DFT results

Calculations on the reaction Se-Se + HCl → Se-Cl + H-Se of one molecule with one Se-Se bond in amorphous-phase GeSe2 (at one 2.4 Å bond picked for a low transition state, with the attacked Se bonded to 1 Ge and 1 Se, and the leaving Se to 1 Ge and 1 Se at an angle of 94° to the bond, in the product) with r2SCAN+rVV10 (remark: a learned potential made the glass) yield a Bader charge of the attacked Se of -0.04 e, a Bader charge of the leaving Se of -0.10 e, a Bader charge of the molecule's Cl of -0.52 e and a Bader charge of the transferred H of -0.06 e.